Sn$_3$GeO$_4$ in #8, under uniaxial strain of +2% in the [001] direction by rev-vdW-DF2 → energy relative to the unstrained cell 0.743 meV/atom, uniaxial stress, positive in tension 0.565 GPa
BaFe$_2$TiO$_6$ in #146, under uniaxial strain of -1% in the [0001] direction by PET-OMat-S (machine-learned potential) → energy relative to the unstrained cell 0.742 meV/atom, uniaxial stress, positive in tension -1.934 GPa
Ba$_2$ScTaO$_6$ in #123, biaxial ε$_∥$ = -3.6%, (001) plane by DFT-PBE → energy relative to the unstrained cell 44.62 meV/atom, mean in-plane stress, positive in tension -14.65 GPa
SrIn$_2$Ag in #123, uniaxial ε_[100] = +3%, ε$_⊥$ = 0 by DFT-PBE (remark: doubtful) → energy relative to the unstrained cell 4.240 meV/atom
TaNbCo$_4$ in #216, under uniaxial strain of +2% in the [001] direction by PET-OMat-S (machine-learned potential) → energy relative to the unstrained cell 3.724 meV/atom, uniaxial stress, positive in tension 4.668 GPa
γ-Ge$_3$N$_4$, +1.5% (001) biaxial strain, out-of-plane dimension fixed by DFT-r2SCAN → energy relative to the unstrained cell 7.609 meV/atom, mean in-plane stress, positive in tension 7.903 GPa
Fe$_4$Co$_3$Ni in #139, biaxial ε$_∥$ = -1.2%, (100) plane by EAM (force field) → energy relative to the unstrained cell 3.578 meV/atom, mean in-plane stress, positive in tension -4.308 GPa
In$_2$GaSe$_2$S, two-dimensional structure, uniaxial strain of +0.75% parallel to the shortest primitive vector by DFT-PBEsol → energy relative to the unstrained cell 0.282 meV/atom, uniaxial stress, positive in tension 0.420 N/m
LiTi$_2$O$_4$ spinel, biaxial ε$_∥$ = -0.75%, (001) plane by MACE-MPA-0 (machine-learned potential) → energy relative to the unstrained cell 0.719 meV/atom, mean in-plane stress, positive in tension -1.442 GPa
FeB-type TiSi, under uniaxial strain of -3% in the [100] direction by MACE-MPA-0 (machine-learned potential) → energy relative to the unstrained cell 5.822 meV/atom, uniaxial stress, positive in tension -4.239 GPa
Ga$_2$AlP$_3$ in #44, [001]–[100] shear strain: +4.5% by DFT-PBE → energy relative to the unstrained cell 8.283 meV/atom, shear stress 2.822 GPa
HfTiO4 in C2/m, +4.5% biaxial strain in the (001) plane, other dimensions held by DFT-PBEsol → energy relative to the unstrained cell 61.32 meV/atom, mean in-plane stress, positive in tension 14.76 GPa
Cd$_4$Hg$_2$SSe$_5$ in #156, biaxial ε$_∥$ = +1.6%, (11$\bar{2}$0) plane by Stillinger-Weber (force field) → energy relative to the unstrained cell 4.501 meV/atom, mean in-plane stress, positive in tension 1.612 GPa
ScInN2 in R-3m, +1.2% biaxial strain in the (0001) plane by DFT-PBE → energy relative to the unstrained cell 4.437 meV/atom, mean in-plane stress, positive in tension 4.679 GPa
SiO2 in C2/c, +1.6% uniaxial strain along [001] by non-SCC DFTB (tight binding) → energy relative to the unstrained cell 0.419 meV/atom, uniaxial stress, positive in tension 0.609 GPa
InGaSeTe in #160, biaxial ε$_∥$ = +1%, (0001) plane by PBE+D4 → energy relative to the unstrained cell 1.388 meV/atom, mean in-plane stress, positive in tension 0.754 GPa
CuCo$_2$AlO$_4$ in #12, biaxial ε$_∥$ = +2%, (001) plane by DFT-PBE (remark: doubtful) → energy relative to the unstrained cell 8.135 meV/atom
HfTi3Si4 in Pmmm, +1.5% biaxial strain in the (010) plane by DFT-PBE → energy relative to the unstrained cell 4.554 meV/atom, mean in-plane stress, positive in tension 2.822 GPa
rhombohedral Sb in #166, biaxial ε$_∥$ = -0.5%, (0001) plane by DFT-PBE → energy relative to the unstrained cell 0.427 meV/atom, mean in-plane stress, positive in tension -0.422 GPa
Ge3Si in Pmn21, +1.5% uniaxial strain along [001], other dimensions held by GFN1-xTB (tight binding) → energy relative to the unstrained cell 2.024 meV/atom, uniaxial stress, positive in tension 1.794 GPa
Cd2HgTe3 in C222, +1% biaxial strain in the (001) plane by DFT-PBE → energy relative to the unstrained cell 0.702 meV/atom, mean in-plane stress, positive in tension 0.343 GPa
MgHgZnTe$_3$ in #156, biaxial ε$_∥$ = -1.5%, (0001) plane by MACE-MPA-0 (machine-learned potential) → energy relative to the unstrained cell 3.669 meV/atom, mean in-plane stress, positive in tension -1.184 GPa
ZrTiN2 in R-3m, +1.6% biaxial strain in the (0001) plane by SevenNet-l3i5 (machine-learned potential) → energy relative to the unstrained cell 6.899 meV/atom, mean in-plane stress, positive in tension 6.232 GPa
In$_6$AlBN$_2$P$_6$ in #44, under uniaxial strain of +0.75% in the [010] direction by DFT-PBE → energy relative to the unstrained cell 0.385 meV/atom, uniaxial stress, positive in tension 0.801 GPa